First-principles data

## Mo2NiCo (space group P4/mmm, tetragonal)
DFT (r2SCAN) results
remark: doubtful
elastic stiffness coefficient c13: 191.7 GPa
elastic stiffness coefficient c33: 391.1 GPa
elastic stiffness coefficient c44: 165.8 GPa
polycrystalline Poisson's ratio ν (Hill average): 0.309

## TaZnGa2 (space group P4/mmm, tetragonal)
DFT (r2SCAN) results
atomic volume: 15.3 Å3/atom

## Ge4Si5C3 (space group Cm, monoclinic), pressure: 4 GPa
MS2 results
DOS within ~0.4 eV of EF: 0.259 states/eV per atom

## FeIr4 (space group C2/m, monoclinic), -1% (001) biaxial strain
PBEsol+DMFT results
largest paramagnetic-state d-shell local moment at long times: 1.170 μB
max. instantaneous d moment: 2.139 μB
quasiparticle mass renormalization: 1.666

## InSe (space group I4/mmm, tetragonal)
OFR2 results
DOS within ~0.2 eV of EF: 0.112 states/eV per atom

## Ni2Al3 (space group P63/mmc), at 6 GPa
DFT-LDA results
DOS within ~0.2 eV of EF: 0.442 states/eV per atom

## V2ZrCo3 (space group P4/mmm)
DFT (r2SCAN) results
remark: doubtful
lowest zone-centre optic mode frequency (negative when imaginary): 110.6 1/cm

## CuInSe2 (space group R-3m, rhombohedral)
DFT (r2SCAN) results
lowest zone-centre optic mode frequency (negative when imaginary): 30.11 1/cm